CdI2-type FeBr2, isolated sheet, N = 4 layers by RPBE → net magnetic moment 1.33 μB/atom
CoFe3(110) surface (P4/mmm, No. 123), film 7.9 angstroms in thickness by PBE → net magnetic moment 2.36 μB/atom
RhCo4 (Immm) by r2SCAN+rVV10 → net magnetic moment 1.66 μB/atom
VNbO4(100) surface (Imm2, No. 44), film 4.0 angstroms in thickness by PBEsol → net magnetic moment 0.33 μB/atom
hcp Co(0001) surface (P63/mmc, No. 194), film 6.0 angstroms in thickness by WC → net magnetic moment 1.67 μB/atom
MnCoP (Pnma, No. 62) by PBE → net magnetic moment 0.97 μB/atom; vs lab value: saturation moment per atom 1 μB (approximate)
NiFe, film, in (001) orientation,, parent-cubic {311} orientation, thickness of about 8 Å, with replacement of the outermost iron by manganese by r2SCAN → net magnetic moment 2.04 μB/atom
Hf2MoWFe8 (P3m1) by r2SCAN → net magnetic moment 1.40 μB/atom
CoAl(001) surface (C2/m, No. 12), film 3.9 angstroms in thickness by PBEsol (remark: doubtful) → net magnetic moment 0.20 μB/atom
MnNiTe2(11-20) surface (R-3m, No. 166), film 7.6 angstroms in thickness by AM05 (remark: doubtful) → net magnetic moment 0.85 μB/atom
Ir2Co (Immm), (100) surface, 4.0 Å film by PBEsol (remark: doubtful) → net magnetic moment 0.67 μB/atom
GeCrTe3 (R-3, No. 148), isolated sheet, number of layers: 1 by rev-vdW-DF2 → net magnetic moment 0.60 μB/atom
Fe3Sn (Fm-3m), (110) surface, 6.3 Å film by RPBE → net magnetic moment 1.84 μB/atom
Bi2LaFeO6 (R3, No. 146) by r2SCAN → net magnetic moment 0.50 μB/atom
Fe3Pt, film, in (111) orientation,, t ≈ 9 Å, outermost Fe atoms replaced with Mn by PBE (remark: doubtful) → net magnetic moment 2.52 μB/atom
Fe3Si(111) surface (Pm-3m, No. 221), film 8.3 angstroms in thickness by PBE → net magnetic moment 1.65 μB/atom